DFT results

Bi4O3(BO3)2 [P21/c] was studied in r2SCAN meta-GGA, where its Bi root mean square displacement (1D RMSD) at 298 K equals 0.088 Å, its B root mean square displacement (1D RMSD) at 298 K equals 0.091 Å and its O root mean square displacement (1D RMSD) at 298 K equals 0.110 Å.
Within r²SCAN+U, InCrTeO6 [P-31c, No. 163] is found to have an In root mean square displacement (1D RMSD) at 298 K of 0.061 Å, a Cr root mean square displacement (1D RMSD) at 298 K of 0.057 Å, a Te root mean square displacement (1D RMSD) at 298 K of 0.051 Å and an O root mean square displacement (1D RMSD) at 298 K of 0.071 Å.